Calculated properties

CoGe2O6 (#136) was studied in DFT-r2SCAN, where its calculated band-gap energy equals 0.46 eV.

Interstitial hydrogen (H_i) in enargite-type Cu3PS4 was studied in the study of a defect (r2SCAN+rVV10, against HSE06's band edges), where its defect formation energy at mid-gap under the most favorable growth conditions equals 1.80 eV and its E_f(H_i⁺, EF = E_VBM) equals 0.98 eV.

Nb5Ba5O14 (#10) was studied in DFT-r2SCAN, where its mass density equals 6.63 g/cm3, its signed distance to the hull of all other phases (positive above) equals 67 meV/atom, its cohesive energy Ec equals 6.38 eV per atom and its DOS at the Fermi level equals 0.17 per eV per atom.

Within DFT-r2SCAN, SnInAu (#216) is found to have a mean formation energy of a set of vacancies of 0.58 eV.

Within DFT-r2SCAN, Ba23HgSb8B8O24 (#156) is found to have a mass density of 5.01 g/cm3, a signed distance to the hull of all other phases (positive above) of 13 meV/atom and a cohesive energy Ec of 5.39 eV per atom.

Within DFT-r2SCAN, interstitial helium (He_i) in Sn4InNb6Hf4C8 (#10) is found to have a binding energy of a single interstitial He atom of -0.44 eV, a volume change on inserting one He atom of 8.6 Å3 and a change in total cell magnetisation on addition of one helium atom of 0.00 Bohr magnetons.

Within r2SCAN+rVV10, Y5CuTe4 (I4/m) is found to have a formation energy per atom of -1.30 eV per atom.

Within DFT-r2SCAN, the TaDyCa2O6(100) surface (#14) (remark: 4f levels left out) is found to have a VBM depth below vacuum of 5.80 eV.

Th2SiO6 (#15) was studied in DFT-r2SCAN, where its bulk modulus equals 183 GPa.

Ti2GeO6 (#87) was studied in DFT-r2SCAN, where its mean atomic volume equals 11.0 Å³ per atom.

AlI3O9 (#173) was studied in DFT-r2SCAN, where its mean atomic volume equals 14.2 Å³ per atom.

Ta6C2NCl6 (#162) was studied in r2SCAN+rVV10, where its mass density equals 8.77 g/cm3, its cohesive energy Ec equals 6.34 eV per atom and its DOS at the Fermi level equals 0.398 per eV per atom.

the RuLa(010) surface (#63) was studied in DFT-r2SCAN (remark: on (010), C next to La, H to La and Ru), where its ΔE‡_diss from CH4(g) (r²SCAN) equals 0.58 eV, its energy barrier for CH4 dissociation from the molecularly adsorbed state (r²SCAN) equals 0.69 eV and its r²SCAN transition state energy for dissociative chemisorption of CH4 equals 0.58 eV.

Within DFT-r2SCAN, the HfSc2N3(112) surface (#139) is found to have a γ_surf of 1.75 J m-2.

Within G₀W₀@r2SCAN, Al2HgS4 (#112) is found to have an onset of fast impact ionization (II) by conduction electrons in one-shot GW of 7.8 eV, an onset of fast hole impact ionization (II) in one-shot GW of 12.1 eV, a G0W0 quasiparticle lifetime of electrons 15 eV above the conduction band minimum of 0.73 fs and a calculated G0W0 band gap used for the impact ionization rates of 3.53 eV.

Co2Pt3 (R-3m) was studied in DFT-r2SCAN, where its formation energy per atom equals -0.09 eV per atom.